- gas-phase dissociative electron attachment e⁻ + 4-MeOC6H4NH2 → C7H8NO (SMILES COc1ccc([NH])cc1) + H⁻, parent molecule: 4-methoxyaniline: PBE0-D3(BJ)//ωB97X-D3(BJ) (remark: not checked against measurements) minimum energy thermochemically required for the reaction at 0 K 3.03 eV
- polar orthorhombic (Pca21) HfO2 with In on 6.25% of the cation sites and compensating vacancies on 1.56% of the O sites, stress-free, one quasi-random Hf30In2O63 cell, lowest unconstrained path found for polarization reversal in 32 formula units: HSE06 on r2SCAN+rVV10 geometries (remark: not checked against measurements) activation barrier for ferroelectric switching 53.5 meV per formula unit
- non-crystalline In–Ga–Zn oxide with [In]:[Ga]:[Zn] = 1:3:2, In atom (bonded to 5 O; 2.56 Å from the defect) at interstitial H (charge +1; as a hydroxyl; nearest metals Ga at 2.5 Å, In at 2.6 Å, Zn at 2.7 Å, Ga at 2.9 Å and Ga at 3.3 Å): LAK on r2SCAN geometries (remark: such values missed their lab check, which had only other elements; a learned potential made the glass) QCC C_Q for In-115 -129 MHz
- 5-layer stack of WS2 in AbA BcB CaC AcA BaB stacking, sites lettered from the bottom, anions in capitals: r2SCAN+rVV10 lattice constant a (taken from the isolated layer and kept fixed) 3.173 Å
- gas-phase ion-pair formation e⁻ + IMe → C4H5N2⁻ (SMILES C[N+]1=[C-][N]C=C1) + CH3⁺ + e⁻, parent molecule: 1,3-dimethylimidazol-2-ylidene: CCSD(T)//ωB97X-D3(BJ) (remark: not checked against measurements) minimum energy thermochemically required for the reaction at 0 K 11.25 eV
- gas-phase reaction InH2(nPr) → InH2 + nPr: a collision-limit estimate on r2SCAN-D4//PBE0-D3(BJ) (remark: not checked against measurements) log10 k<sub>∞</sub> (s⁻¹), upper bound, 200 °C -6.2, log10 k<sub>∞</sub> (s⁻¹), upper bound, 300 °C -1.9, log10 k<sub>∞</sub> (s⁻¹), upper bound, 400 °C 1.1
- OsO2 (space group Pa-3), r2SCAN structure: HSE06 hybrid DFT ballistic-limit conductance per cross-sectional area, current crossing the (001) plane 0.454 ×10¹⁵ S/m², ballistic-limit conductance per cross-sectional area, current crossing the (110) plane 0.455 ×10¹⁵ S/m², ballistic-limit conductance per cross-sectional area, current crossing the (111) plane 0.454 ×10¹⁵ S/m²
- non-crystalline InGaZnO<sub>4</sub> formed by cooling at 270 kelvin per picosecond, O atom (bonded to 2 Ga and 1 Zn at 1.88 to 2.00 Å), defect-free, quenched sample 7: LAK on r2SCAN geometries (remark: such values missed their lab check; a learned potential made the glass) ¹⁷O quadrupole coupling constant (C_Q) 4.50 MHz
- Mg-doped wurtzite ZnO with Mg on 50% of cation sites, (0001) film at -3% biaxial strain, one quasi-random Zn24Mg24O48 cell, uniform polarization reversal through the layered hexagonal structure: DFT-LDA switched charge density along c divided by two (P<sub>s</sub>) 96.6 μC/cm2
- gaseous Au(OH)⁻, doublet, anion of: hydroxogold: ωB97X-D3(BJ) harmonic vibrational wavenumber (mode 1 of 3, in increasing order) 405 cm⁻¹, harmonic vibrational wavenumber (mode 2 of 3, in increasing order) 735 cm⁻¹, harmonic vibrational wavenumber (mode 3 of 3, in increasing order) 3837 cm⁻¹
- amorphous In-Ga-Zn oxide (In:Ga:Zn = 1:1:4), O atom (bonded to 4 Zn; 2.74 Å from the defect) at an O vacancy holding one H (charge -1; as H on metal; the missing O was bonded to 4 Zn; nearest metals Zn at 1.1 Å, Zn at 1.6 Å, Zn at 2.2 Å, Zn at 3.2 Å and Zn at 3.3 Å): LAK on r2SCAN geometries (remark: such values missed their lab check; a learned potential made the glass; metals trap two of the electrons, and in HSE06 such forms are almost never as stable as charge +1; includes a lasting rearrangement of the glass) ¹⁷O quadrupole coupling constant (C_Q) 3.09 MHz
- TiAl<sub>3</sub> (space group I4/mmm, #139), free-standing 0.46 nm thick (112) film, D022 structure, 2 atomic layers, 300 K, current along [1-10]: PBEsol on rescaled r2SCAN geometries (remark: not checked against measurements; functionals differ widely on its moments) ballistic conductance per width G/W at -0.2 eV relative to the Fermi level 4.10 G₀/nm, ballistic conductance per width G/W at -0.1 eV relative to the Fermi level 2.62 G₀/nm, ballistic conductance per width G/W at +0.1 eV relative to the Fermi level 2.43 G₀/nm, ballistic conductance per width G/W at +0.2 eV relative to the Fermi level 2.48 G₀/nm
- atomic phosphorus overlayer on the ruthenium (0001) surface, 1.02 nm² cell: r2SCAN+rVV10//rev-vdW-DF2 mean energy of formation per adsorbate from PH<sub>3</sub>(g) and H<sub>2</sub>(g) at 13.8 per nm² -1.49 eV, mean energy of formation per adsorbate from PH<sub>3</sub>(g) and H<sub>2</sub>(g) at 15.7 per nm² -1.25 eV
- gas-phase reaction SnMe3F → SnMe2F + Me: CCSD(T)//PBE0-D3(BJ) bond dissociation enthalpy, ΔH_298 295.0 kJ/mol
- bare Mo(110) facet, reaction TiCl4 → TiCl3* + Cl* (dissociative adsorption), 1.12 nm² cell: RPBE//r2SCAN+rVV10 (remark: not checked against measurements; the path is probably at a poor site) energy change on going from the separated reactants to the product -1.55 eV
- breakdown of Al(CH<sub>3</sub>)<sub>3</sub>Cl already adsorbed on Al/Ni-terminated NiAl(110) into Al(CH<sub>3</sub>)<sub>2</sub>Cl* and CH<sub>3</sub>*: r2SCAN+rVV10//rev-vdW-DF2 (remark: the same calculation in rev-vdW-DF2 missed its lab check) forward activation barrier from the adsorbed reactant 0.35 eV
- Al<sub>3</sub>O<sub>3</sub>N (amorphous), reaction Al-N + H2O → Al-OH + H-N of one molecule with one Al-N bond, at one 1.87 Å bond picked for a low transition state, with the attacked Al bonded to 2 O and 2 N, and the leaving N to 4 Al at angles of 82°, 110° and 156° to the bond: r2SCAN on r2SCAN+rVV10 geometries (remark: barely checked against measurements; a learned potential made the glass; other bonds change too; probably about 0.2 eV too low, to judge by coupled cluster on molecules; the search is unsure in glasses with a metal) E<sub>a</sub> (from the molecule's lowest state next to the bond) 0.47 eV
- reactant complex of the gas-phase oxygen transfer Ru(dmbd)(CO)2 + N2O → RuO(dmbd)(CO)2 + N2, singlet; dmbd: 2,3-dimethylbutadiene: ωB97X-D3(BJ) entropy minus the summed entropies of the isolated reactants, all at 1 bar and 298 K -154.9 J/(mol K), ruthenium–nitrogen interatomic distance for the additional bond joining the reactants 2.13 Å, Ru-N Mayer bond order (extra bond between the reactants) 0.19, net Hirshfeld charge on the first reactant moiety -0.05 e
- gaseous Mn(MeCp)(CO), name: carbonyl(methylcyclopentadienyl)manganese: ωB97M-V//ωB97X-D3(BJ) spin degeneracy of the electronic ground state 5
- Al<sub>2</sub>O<sub>3</sub> (amorphous, 7.2 surface OH per nm²), C atom (bonded to 3 H and N; one of 2 alike) of intact adsorbed 1,3-dimethylimidazol-2-ylidene, coverage 0.90 per nm²: r2SCAN+rVV10 (remark: one small patch, and a learned potential made the glass; the surface is metastable, as it has a lower form) smallest bonded C–H distance 1.08 Å, largest bonded C–H distance 1.09 Å, internuclear distance of the carbon-nitrogen bond 1.46 Å, z − z(top heavy atom of the adsorbate-free surface) 1.1 Å
- a-In<sub>2</sub>O<sub>3</sub>, O atom (bonded to 4 In; 3.92 Å from the defect) at interstitial H (charge +1; as a hydroxyl; nearest metals In at 2.4 Å, In at 2.4 Å, In at 2.8 Å, In at 2.9 Å and In at 3.3 Å): HSE06 on r2SCAN geometries (remark: such values missed their lab check; a learned potential made the glass) ¹⁷O quadrupole coupling constant (C_Q) -2.39 MHz
- intergranular diffusion of Bi along the Σ9 (221)[1-10] symmetric tilt boundary in fcc Cu: DFT (PBEsol) (remark: the same calculation in r2SCAN missed its lab check) energy of substitutional Bi relative to the lowest-energy Bi configuration there 0.47 eV, ΔE(Bi_Cu–V_Cu) vs. the lowest-energy Bi configuration there 0.00 eV, relative energy of the Bi interstitial or interstitialcy, referenced to the most stable Bi state there 1.13 eV
- α-quartz SiO<sub>2</sub> (space group P3<sub>2</sub>21, #154), V<sub>O</sub>-Ge<sub>Si</sub> pair, charge +1, spin 1/2, about C1 symmetry, nucleus: O with 1 Si at 1.61 Å and 1 Ge at 1.75 Å, 1.75 Å from the atom with the most spin, the highest in isotropic coupling's size of 3 such: HSE06 hybrid DFT (remark: this charge is never the stable one) oxygen-17 hyperfine interaction tensor eigenvalue closest to zero -79.5 MHz, principal component of A(¹⁷O) with the second-largest magnitude -80.0 MHz, ¹⁷O principal hyperfine coupling constant (largest in magnitude) -121 MHz, core contribution to the ¹⁷O Fermi contact term 9.49 MHz
- antimony substituting for silicon at the Σ5 (210)[001] symmetric tilt grain boundary in fluorite NiSi<sub>2</sub>, one solute atom per 1.30 nm²: r2SCAN meta-GGA (remark: not checked against measurements; the cut leaves faces that lie above the crystal's plain ones) Rice-Wang strengthening energy per solute atom (positive = strengthening, negative = embrittling), solute in its most stable site on either fracture surface -1.46 eV, Δ(2γ_int), solute at its most stable site on either fracture surface -0.18 J/m², segregation energy at the free surface for the solute in its preferred site on either fracture surface, zero at a substitutional site in bulk NiSi<sub>2</sub> (negative = segregates) -2.96 eV
- thermally activated ALD of Ir on the (211) face of iridium by dosing bis(ethene)(cyclopentadienyl)iridium and then NH<sub>3</sub>, doses: 10 Pa for 2 s then 100 Pa for 10 s, with 5 s purges: a mean-field microkinetic model on optB88-vdW//rev-vdW-DF2 (worse than guessing on published processes) (remark: this model missed its lab check; every site acts as a step edge in the model; the precursor already loosens a ligand as it lands; the model has no sink for the precursor's carbon, so any that stays limits growth) minimum ALD-window substrate temperature (50–400 °C scanned) 300 °C
- the gas-phase dissociative ionization e⁻ + Si(iPr)F2 → SiF2 + iPr⁺ + 2 e⁻: PBE0-D3(BJ)//ωB97X-D3(BJ) (remark: not checked against measurements) minimum energy thermochemically required for the reaction at 0 K 8.95 eV
- aqueous oxidation of the Si-Si bond of SiH2(OH)-SiH2CH3 (a cluster model of carbon-doped silicon) by H2O2, 3 further explicit waters, etchant at 1 mol/L, an alternative to the lowest path found, one-step oxidation: ωB97M-V/SMD//B3LYP-D4 (remark: this method missed its lab check) effective activation Gibbs energy at 25 °C (maximum rise above the lowest preceding minimum, reactants included) 128.4 kJ/mol
- clean NiSi(010) (Pnma setting, b the shortest axis), etch step CCl4(g) → CCl2 (on 2 Ni) + 2 Cl (each on 1 Si), where the CCl2 is held only through its Cl, with no bond from its C to the surface (CCl4 breaking its C-Cl bond), 1.13 nm² cell: rev-vdW-DF2//r2SCAN+rVV10 (remark: not checked against measurements; the surface is metastable, as it has a lower form) reaction barrier with respect to the adsorbed reactant 0.12 eV, TS energy relative to separated reactants -0.50 eV, effective activation energy E<sub>a</sub>,eff (largest uphill climb from any state to a later one) 0.12 eV
- zincblende Ge<sub>0.5</sub>Si<sub>0.5</sub> (space group F-43m, #216), vacancy on Si's site, ordered model, charge +2: r2SCAN + T-matrix (remark: not checked against measurements; the change in the bonds probably reaches beyond the atoms calculated; the real, disordered material conducts heat much less well; a lower structure may have been missed; this charge state may not be the stable one; rough, as an atom is too loosely held to be harmonic; sensitive to a small gap between the defect's levels) phonon frequency at the scattering resonance 1.4 THz
- gas-phase reaction Ti(C5Me5)(OMe)3 + H2 → TiH(OMe)3 + C5Me5H: r2SCAN-D4//PBE0-D3(BJ) (remark: not checked against measurements) one-step activation enthalpy at 298 K relative to the separated reactants 206.3 kJ/mol
- the first intermediate in the aqueous cleavage of the Ga-O bond of Ga(OH)2(H2O)-OSi(OH)3 (a cluster model of a silicate of Ga) by HF with H3O⁺, 3 further explicit waters, etchant at 1 mol/L, its parts already together, a path on which the metal first binds the new group; at this point: with the bond whole and a new group other than water on the metal: ωB97M-V/SMD//B3LYP-D4 Wiberg bond order (WBO) of the gallium–oxygen bond to the leaving group 0.62, central Ga atomic charge (IAO) 1.42 e, intrinsic atomic orbital (IAO) charge of the departing oxygen -1.02 e, Ga-F WBO (newly formed bond) 0.58
- reaction Co(CO)* → Co* + CO* on Si-terminated CoSi2(111) precovered with 16.1 Si per nm², 1.12 nm² cell: harmonic transition-state theory on r2SCAN+rVV10//rev-vdW-DF2 (remark: the same calculation in rev-vdW-DF2 missed its lab check on clean surfaces' barriers; the saddle has no imaginary mode on a rigid slab) log10(k<sub>f</sub>/s⁻¹) at 200 °C -7.1, log10(k<sub>f</sub>/s⁻¹) at 300 °C -3.6, log10(k<sub>f</sub>/s⁻¹) at 400 °C -1.2, common logarithm of the rate constant of the back reaction in s⁻¹ per site, at 300 °C and unit coverages 12.1